When SrPtSn2Ge (I4mm, #107) is calculated with HISS, the computed band gap is 0.0 eV.

When BaRhPb3 (I4mm, #107) is calculated with hybrid DFT (HSE06), the computed band gap is 0.0 eV.

When MgAu8 (I4/mmm, #139) is calculated with SCAN+rVV10, the computed band gap is 0.0 eV.

We ran hybrid DFT (HSE06) on Mg3Hg4Se2Te5 (R3m, #160) and found that its computed band gap is 0.5 eV.